First-principles data

Crystal, Space group, Case, Method, Volume [Å³ per atom]
AgMnTiS4, Imma, -1.5% biaxial strain in the (001) plane, DFT-r2SCAN, 19.4